Calculated properties

hybrid DFT (HSE06) gives the In-Li pair (In$_{\mathrm{Ga}}$–Li$_{\mathrm{Ga}}$) in alpha-GaN (charge -1, spin 1/2, about Cs symmetry) a net spin on all the Ga atoms of -0.02 electrons, a net spin on all the In atoms of 0.00 electrons, a net spin on all the Li atoms of 0.02 electrons and a net spin on all the N atoms of 1.00 electrons.